Q: What does TASK give for an O vacancy with added S near the interface of amorphous HfO2 on amorphous In2O3 (1.0 Å into the amorphous HfO2 from interface 1) (remark: one site in one model; includes a wider rearrangement of the stack; its depth differs with its charge; the same calculation in HSE06 missed its lab check)?
A: The transition level above valence band of amorphous In2O3 (+6/+2) is 0.55 eV.